compound  system  functional  remark  In 3d5/2 binding energy shift relative to In bonded to 3 C in gas-phase trimethylindium [eV]
bare Si0.5Ge0.5(100), with buckled dimers (p(2×2))  In atom (in CH3In; bonded to C, and to Si and Ge of the surface) of reacted InMe3 (split into CH3In (on Ge and Si), CH3 (on Ge) and CH3 (on Si)), coverage 0.82 per nm²  HSE06 ΔSCF on r2SCAN+rVV10 geometries  not checked against measurements; one random arrangement of the alloy; other products may be lower  -1.13